Calculations on an In atom (neighbours O at 2.05, 2.08 and 2.20 Å; nearest metal Zn at 3.00 Å; 1.89 Å from the defect) with the most spin in its sphere at an O vacancy (charge +1; the missing O was bonded to 2 In and 2 Zn; nearest metals In at 1.9 Å, Zn at 2.1 Å, In at 2.4 Å, Zn at 2.5 Å and Zn at 3.5 Å) in non-crystalline In–Ga–Zn oxide with [In]:[Ga]:[Zn] = 2:1:3 with HSE06 on r2SCAN geometries (remark: not checked against measurements; a learned potential made the glass; this method's Ga and In couplings were 30 to 70% too small in two measured radicals; the isotropic part lacks core polarization; this form is never the stable one in HSE06) yield an isotropic hyperfine constant A$_{iso}$ of ¹¹⁵In of 3296 MHz, a smallest-magnitude principal value of the ¹¹⁵In hyperfine tensor of 3198 MHz, a principal value of A(¹¹⁵In) with the second-largest magnitude of 3201 MHz and a strongest principal hyperfine coupling to the indium-115 nucleus of 3488 MHz.